Computed values

When a small hole polaron in CdAsP [I212121] is calculated with DFT (r2SCAN) (remark: no self-trapped carrier was found), the E_trap is 0.00 eV.
We ran DFT (r2SCAN) on Sr2YbReO6(111) [Fm-3m] (SrO3 termination above Re and, on the other side, Yb termination above SrO3) and found that its mean E_surf is 1.25 J/m2 and its isotropic part of the mean tensile surface stress is 1.9 N/m.
We ran DFT (r2SCAN) on a pair of Fe_Nb and Nb_Fe antisite defects in NbFe6Ge6 [P6/mmm] (charge: 0) and found that its antisite pair formation energy (nearby sites) is 2.36 eV.
When C20H44Li2N4(001) [P-1] (H termination above H (out of CH2), CH (out of CH2), H (out of CH2), CH, CH (out of CH2) and 2 H, from the bulk band edges) is calculated with hybrid DFT (HSE06), the ionization potential (IP) is 4.4 eV.
We ran hybrid DFT (HSE06) on the yttrium-zirconium pair (Y_Al–Zr_Al) in 2H-AlN (remark: shallow levels aren't counted) and found that its most positive stable net charge is 1 e and its lowest charge at which the defect is stable is -1 e.
We ran hybrid DFT (HSE06) on Hg2SnSiP4(110) [I-4] (P termination above HgSn, from the bulk band edges) and found that its ionization potential (IP) is 5.4 eV.
We ran hybrid DFT (HSE06) on the (10-10) surface of Ba12Cl5F19 [P-62m] (ending in F over Ba, from the bulk band edges) and found that its ionization potential (IP) is 7.1 eV.
When a vacancy of W next to a vacancy of W in 2H-WSe2 [P63/mmc] is calculated with hybrid DFT (HSE06) (remark: the host may rearrange around v_W–v_W(-1)), the transition level ε(0/-) measured from the VBM is 0.63 eV, the transition level ε(0/-) measured down from the CBM is 0.82 eV, the transition level ε(-/2-) measured from the VBM is 0.80 eV and the transition level ε(-/2-) measured down from the CBM is 0.65 eV.